Calculated properties

With r2SCAN, we obtain for AcGe3 in P63/mmc a Drude plasma frequency calculated with r2SCAN of 5.84 eV, a line resistivity at 8 nm linewidth and 300 K (square cross-section, r2SCAN) of 18.6 μΩ·cm, a Ziman resistivity ρ_e-ph at T = 77 K (r²SCAN) of 6.45 μΩ·cm, a phonon-limited temperature coefficient of resistivity α (r2SCAN, 300 K) of 0.346 % per K, a r2SCAN Drude scattering time τ at room temperature of 4.4 fs and a ratio of the resistivity along the least conductive direction to that along the most conductive of 4.60.

With r2SCAN, we obtain for cubic Ti2H in Pn-3m, no. 224 a Drude plasma frequency calculated with r2SCAN of 3.90 eV, a line resistivity at 8 nm linewidth and 300 K (square cross-section, r2SCAN) of 48.5 μΩ·cm, a Ziman resistivity ρ_e-ph at T = 77 K (r²SCAN) of 5.44 μΩ·cm, a phonon-limited temperature coefficient of resistivity α (r2SCAN, 300 K) of 0.37 % per K, a r2SCAN Drude scattering time τ at room temperature of 8.0 fs and a resistivity ratio of the least conductive to the most conductive direction at the r2SCAN level of 1.

Calculations on trigonal NiPtInSb in P3m1, no. 156 with r2SCAN yield a Drude plasma frequency calculated with r2SCAN of 5.66 eV, a line resistivity at 8 nm linewidth and 300 K (square cross-section, r2SCAN) of 14.8 μΩ·cm, a Ziman resistivity ρ_e-ph at T = 77 K (r²SCAN) of 1.96 μΩ·cm, a phonon-limited temperature coefficient of resistivity α (r2SCAN, 300 K) of 0.351 % per K, a r2SCAN Drude scattering time τ at room temperature of 14.6 fs and a ratio of the resistivity along the least conductive direction to that along the most conductive of 6.71.

With r2SCAN, we obtain for hexagonal Zr6CoSn2 in P-62m, no. 189 a Drude plasma frequency calculated with r2SCAN of 3.77 eV, a line resistivity at 8 nm linewidth and 300 K (square cross-section, r2SCAN) of 32.5 μΩ·cm, a Ziman resistivity ρ_e-ph at T = 77 K (r²SCAN) of 11.91 μΩ·cm, a phonon-limited temperature coefficient of resistivity α (r2SCAN, 300 K) of 0.35 % per K, a r2SCAN Drude scattering time τ at room temperature of 5.4 fs and a resistivity ratio of the least conductive to the most conductive direction at the r2SCAN level of 5.38.